{"formula": "reaction Ru(cymene)(tmm)* → Ru(CH2C(CH)CH2)(cymene)* + H* on Ru(0001) precovered with 10.1 H per nm²", "case": "1.59 nm² cell, cymene: p-cymene, tmm: trimethylenemethane", "xc": "harmonic transition-state theory on r2SCAN+rVV10//rev-vdW-DF2", "remark": "the same calculation in rev-vdW-DF2 missed its lab check on clean surfaces' barriers; the search may have missed a lower arrangement of the layer; any barrier to entering the layer is left out; may be too fast, as any rise to the separated fragments isn't counted", "decadic logarithm of the reactive sticking coefficient at 300 °C in the absence of blocking by the layer": 0.0}
{"formula": "NH2 on Si-terminated tetragonal WSi2(112)", "xc": "optB88-vdW//rev-vdW-DF2", "remark": "the same calculation in rev-vdW-DF2 missed its lab check", "ΔEf [NH3(g)/H2(g) reference] [eV]": -1.11}
{"formula": "parallel-oriented WS2 bilayer during a lateral shift of its top layer from AbA BcB to AbA CaC stacking", "case": "under -4% biaxial strain, stacking listed bottom to top, anions in uppercase", "xc": "DFT-LDA", "remark": "not checked against measurements", "a (constrained to the lattice constant of an identically strained monolayer) [angstrom]": 3.006, "change in the potential step ΔV = V(vacuum above) − V(vacuum below) [mV]": 119.1, "switchable 2D polarisation (half the magnitude of the change in vertical dipole per unit area) [pC/m]": 0.527, "activation energy for interlayer sliding [meV per unit cell]": 14.52, "areal sliding energy barrier [meV/Å²]": 1.856, "critical shear stress for interlayer sliding [MPa]": 548}
{"formula": "first transition state in the aqueous cleavage of the Si-Si bond of SiH(SiH3)2-SiH3 (a cluster model of silicon) by F⁻ with NH4⁺", "case": "3 further explicit waters, etchant at 1 mol/L, its parts already together, associative path; at this point: Si-F forms", "xc": "B3LYP-D4/C-PCM", "Si–Si distance to the leaving group [angstrom]": 2.342, "imag. freq. (abs. value) [cm⁻¹]": 99, "forming Si–F bond distance [angstrom]": 2.144, "angle of the bond being formed to the leaving-group bond [degrees]": 86}
{"formula": "SrTiO3 (perovskite, 8 f.u. cell, 4 Ba in place of Sr)", "case": "one quasi-random cell, (111) film at +2% biaxial strain, space group Cc", "xc": "r2SCAN+rVV10", "remark": "not checked against measurements; for one orientation of the dopants", "mean Sr–X distance (X = bonded atom) [angstrom]": 2.784, "min. Sr bond length [angstrom]": 2.645, "effective coordination number of Sr": 11.5, "maximum Sr displacement from the ideal position [angstrom]": 0.17, "mean Ba–X distance (X = bonded atom) [angstrom]": 2.841, "min. Ba bond length [angstrom]": 2.751}
{"formula": "Zr4Al3", "sg": "P6/mmm", "case": "jump of one host Zr atom into a neighboring Zr vacancy, 2.8 Å jump with fractional vector 0, 0, -0.52, from the 2e Zr site to an equivalent one", "xc": "r2SCAN + a wind-force scattering model", "remark": "this method missed its lab check; the scattering model may not suit this case; not relaxed in its magnetic state; its sign is often wrong in transition metals", "wind effective valence times resistivity, K, with the current parallel to the atomic jump (negative sign for a wind force along the electron flow) [uOhm cm]": -65}
{"formula": "gas-phase reaction Ta(OEt)5 + HF → TaF(OEt)4 + EtOH", "xc": "ωB97M(2)//PBE0-D3(BJ)", "remark": "not checked against measurements", "reaction enthalpy change, ΔH_rxn (298 K) [kJ/mol]": -39.3}
{"formula": "fcc Cu(111) / 6 atomic planes of Ta-terminated anti-CdI2-type Ta2N(0001) / fcc Cu(111) junction", "case": "layers named in order from the bottom, domain matching 13:9:13 in surface cells, strain within 0.8%, close-packed rows offset in azimuth by 14° then 14° relative to the preceding layer, two leads crystallographically aligned", "xc": "LAK + Landauer transport", "remark": "the same calculation in r2SCAN missed its lab check on sharp joins of pure metals; an idealized interface", "resistance-area product [fΩ m²]": 1.87, "average electron reflection coefficient [%]": 67.6, "ballistic Landauer conductance per unit area [×10¹⁵ S/m²]": 0.3615}
{"formula": "amorphous SiO2 with 4.1×10¹⁴ OH/cm²", "case": "reaction O-H* + O-W(NtBu)2(NMe2)* → (O)2W(NtBu)2* + HNMe2 (later ligand exchange; following O-H* + W(NtBu)2(NMe2)2 → O-W(NtBu)2(NMe2)* + HNMe2; the grafted W is bonded to one O of the surface), 1.45 nm² slab cell", "xc": "r2SCAN+rVV10", "remark": "may be largely strain; one patch of a glass that a learned potential made", "W-O internuclear distance across the new bond in the optimized product structure [angstrom]": 1.95}
{"formula": "substitutional W on Ti sites at the (011) twin boundary in C54 TiSi2", "case": "solute coverage 0.88 nm⁻², axes a < b < c", "xc": "GGA-PBEsol", "remark": "not checked against measurements; the solute's site lies off the boundary plane", "lowest segregation energy relative to the same kind of site in bulk TiSi2 (negative if bound) [eV]": 0.09}
{"formula": "a-InGaZnO (In:Ga:Zn = 2:1:2)", "case": "O atom (bonded to 3 In and 1 Zn; 2.96 Å from the defect) at an O vacancy holding one H (charge +1; as H on metal; the missing O was bonded to 2 In and 2 Zn; nearest metals In at 2.1 Å, In at 2.3 Å, Zn at 2.5 Å, Zn at 3.1 Å and In at 3.7 Å)", "xc": "r2SCAN meta-GGA", "remark": "such values missed their lab check; a learned potential made the glass", "¹⁷O quadrupole coupling constant (C_Q) [MHz]": -3.33, "quadrupole asymmetry parameter η": 0.49}
{"formula": "HfCl3 adsorbed on the Hf/N termination of HfN(100)", "xc": "detailed balance with unit sticking on r2SCAN+rVV10//rev-vdW-DF2", "remark": "the same calculation in rev-vdW-DF2 missed its lab check on binding energies", "log10 of the desorption rate constant in s⁻¹ at 200 °C": -29.4, "log10 of the desorption rate constant in s⁻¹ at 300 °C": -21.1, "log10 of the desorption rate constant in s⁻¹ at 400 °C": -15.3}
{"formula": "gas-phase reaction YCp2(OEt) → YCp2 + OEt", "xc": "CCSD(T)//PBE0-D3(BJ)", "remark": "not checked against measurements; the program warned about an electronic state", "enthalpy of bond dissociation at 298 K [kJ/mol]": 487.6}
{"formula": "Si0.5Ge0.5(100)-(2×1), with one Cl on each dimer atom", "case": "etch step (*Ge)2(*GeCl)SiCl → the surface without it + SiCl2(g) (SiCl2 leaving, with its neighbour's Cl), at the Si that starts bonded to Cl at 2.04, Ge at 2.38, Ge at 2.39 and Ge at 2.46 Å, whose 2.39 Å bond breaks, whose 2.38 Å bond breaks, whose 2.46 Å bond breaks, 1.22 nm² cell", "xc": "rev-vdW-DF2//r2SCAN+rVV10", "remark": "r2SCAN+rVV10 missed its lab check on desorption; for the first to leave a perfect terrace; one random arrangement of the alloy", "reaction energy to separated products [eV]": 3.37, "E_des of the gaseous product [eV]": 0.74}
{"formula": "InGaZnO4 (amorphous, quench rate = 270 K/ps)", "case": "In atom (bonded to 5 O; 3.52 Å from the defect) at an O vacancy holding one H (charge -1; as H on metal; the missing O was bonded to 2 In and 2 Zn; nearest metals Zn at 1.9 Å, In at 2.0 Å, In at 2.5 Å, Zn at 2.8 Å and In at 3.5 Å)", "xc": "r2SCAN meta-GGA", "remark": "not checked against measurements; a learned potential made the glass; metals trap two of the electrons, and in HSE06 such forms are almost never as stable as charge +1; includes a lasting rearrangement of the glass; without the cell's charged background, about 0.2 eV higher per unit of positive charge; with the core hole its sign may differ", "In 1s binding energy shift in the initial-state approximation, relative to the In mean in the pristine film [eV]": 0.04, "initial-state indium 1s core-electron binding energy minus that of the same atom without the defect [eV]": -0.10}
{"formula": "dissociative electron attachment to gas-phase LuOF yielding F⁻ and LuO", "xc": "ωB97M-V//ωB97X-D3(BJ)", "remark": "not checked against measurements", "0 K thermochemical limit for the reaction [eV]": 2.46}
{"formula": "a-InGaZnO (In:Ga:Zn = 2:2:1)", "case": "O atom (bonded to 1 In and 2 Ga; 2.81 Å from the defect) at interstitial H (charge -1; as H on metal; nearest metals In at 1.9 Å, In at 2.0 Å, Ga at 2.6 Å, Ga at 3.1 Å and In at 3.1 Å)", "xc": "HSE06 on r2SCAN geometries", "remark": "such values missed their lab check; a learned potential made the glass; usually not the lowest form at this charge; the sign means little, as η is near 1", "¹⁷O quadrupole coupling constant (C_Q) [MHz]": -4.79}
{"formula": "unsupported (100) slab of rutile SnO2 (space group P42/mnm) containing 10 cation layers", "case": "clean slab", "xc": "r2SCAN+rVV10", "remark": "the same calculation in HSE06 missed its lab check; the k-mesh can miss a band edge", "E_vac − E_VBM(bulk) averaged over both surfaces [eV]": 8.36}
{"formula": "antipolar orthorhombic ZrO2 (Pbca) with 6.25 cat.% Y, 3.12 cat.% Ti and charge-compensating oxygen vacancies (1.56% of O sites)", "case": "zero external stress, random alloy modelled by one Zr29Y2TiO63 SQS", "xc": "GGA-PBEsol", "remark": "not checked against measurements", "smallest of the three pseudocubic lattice parameters [angstrom]": 5.047, "intermediate pseudo-cubic cell parameter [angstrom]": 5.073, "largest pseudocubic lattice parameter [angstrom]": 5.254}
{"formula": "SnF4(001)", "case": "top Sn atom (originally bonded to 6 F) carrying 4 Cl (the surface has 4 F fewer), lateral cell area of 1.65 nm²", "xc": "r2SCAN+rVV10", "remark": "a state may be metastable", "Bader atomic charge of Sn [e]": 2.34, "total ligand charge by Bader partitioning [e]": -2.02, "outward displacement of the Sn atom [angstrom]": 0.85, "shortest bond length between the Sn atom and the surface [angstrom]": 2.06, "number of remaining Sn–surface bonds": 2}
{"formula": "polar orthorhombic (Pca21) Hf0.5Zr0.5O2 with Y on 6.25% of the cation sites and compensating vacancies on 1.56% of the O sites", "case": "(111) film at -1% biaxial strain, one quasi-random Hf15Zr15Y2O63 cell, uniform polarization reversal through the tetragonal structure", "xc": "r2SCAN+rVV10", "remark": "not checked against measurements", "E_reversed − E_initial (dopants fixed in place) [meV per formula unit]": 18.7, "spontaneous polarization Ps (half the switched charge along c) [μC/cm²]": 50.5, "spontaneous polarization along the film normal [μC/cm²]": 29.7}
{"formula": "monoclinic ZrO2 (P21/c) alloyed with Al and Ta at 12.5% and 12.5% of the metal sites, respectively", "case": "zero external stress, random alloy modelled by one Zr24Al4Ta4O64 SQS", "xc": "GGA-PBEsol", "remark": "not checked against measurements", "smallest of the three pseudocubic lattice parameters [angstrom]": 5.062, "intermediate pseudo-cubic cell parameter [angstrom]": 5.098, "largest pseudocubic lattice parameter [angstrom]": 5.285}
{"formula": "gallium(III) nitride", "sg": "P6_3mc", "case": "wurtzite, uniaxial tension along [2-1-10], all other stress components relaxed", "xc": "r2SCAN meta-GGA", "volume change at 1% tensile strain [%]": 0.5, "volume change at 2.5% tensile strain [%]": 1.2, "volume change at 5% tensile strain [%]": 2.4, "volume change at 7.5% tensile strain [%]": 3.4, "volume change at 10% tensile strain [%]": 4.4, "volume change at 12.5% tensile strain [%]": 5.3}
{"formula": "amorphous In-Ga-Zn oxide (In:Ga:Zn = 2:1:3)", "case": "Zn atom (bonded to 4 O; 3.96 Å from the defect) at interstitial H (charge +1; as a hydroxyl; nearest metals Zn at 2.3 Å, In at 2.3 Å, Zn at 2.4 Å, Ga at 2.7 Å and Zn at 3.0 Å)", "xc": "HSE06 on r2SCAN geometries", "remark": "such values missed their lab check; a learned potential made the glass", "⁶⁷Zn NMR quadrupolar coupling parameter C_Q [MHz]": 15.5}
{"formula": "gas-phase dissociation Si(SiMe3)Cl2 → Si(SiMe3)Cl + Cl", "xc": "ωB97M-V//ωB97X-D3(BJ)", "remark": "not checked against measurements", "bond dissociation energy D_0 [eV]": 3.67}
{"formula": "ZrSiO4", "sg": "I41/amd", "case": "Sb on Zr's site", "xc": "r2SCAN meta-GGA", "Sb–O nearest-neighbour bond length for charge +1 [angstrom]": 2.05, "magnitude of the Sb displacement from its lattice site for defect charge +1 [angstrom]": 0.00}
{"formula": "the gas-phase dissociative electron attachment e⁻ + Ta(NMe2) → Ta + NMe2⁻", "xc": "CCSD(T)//ωB97X-D3(BJ)", "remark": "not checked against measurements; an atom's spin-orbit lowering may be too small", "0 K thermochemical limit for the reaction [eV]": 3.05}
{"formula": "Cl_Se substitutional impurity in free-standing monolayer SnSe with a puckered honeycomb lattice", "xc": "dielectric-dependent range-separated hybrid r2SCAN", "remark": "depends on the cell's size; the same atoms are lower as another defect; one charge is never the lowest in HSE06 (negative U); such values missed their lab check", "(0/1−) acceptor level above the valence band [eV]": 1.24, "(0/1−) acceptor level below the conduction band [eV]": 0.95, "position of the 0/-1 defect transition level relative to E_vac [eV]": -3.84}
{"formula": "single adatom of Cu on the W(110) substrate capped with one pseudomorphic Ta layer", "xc": "r2SCAN+rVV10", "remark": "this method missed its lab check on metal adatoms; the added element's arrangement is assumed", "Ead, free-atom reference (negative for exothermic adsorption) [eV]": -3.984}
{"formula": "gas-phase addition of SiH4 to MoOF4 to form Mo(SiH3)(OH)F4", "xc": "ωB97X-D3(BJ)", "q_Hirshfeld(Mo) in the first reactant [e]": 1.13, "length of the reacting H–Si bond in the second reactant [angstrom]": 1.48, "Mayer's bond order for the reacting hydrogen-silicon bond in the second-listed reactant": 0.96}
{"formula": "gas-phase reaction MgCl(hmds) → MgCl + hmds", "case": "hmds: bis(trimethylsilyl)amido", "xc": "a collision-limit estimate on PBE0-D3(BJ)", "remark": "not checked against measurements", "upper bound on log10(k∞/s⁻¹) at 200 °C": -23.2, "upper bound on log10(k∞/s⁻¹) at 300 °C": -15.9, "upper bound on log10(k∞/s⁻¹) at 400 °C": -10.8}
{"formula": "the Σ3 (110)/(114)[1-10] asymmetric tilt grain boundary in rock-salt TiN", "xc": "GGA-PBEsol", "remark": "not checked against measurements", "EGB [J/m2]": 1.937}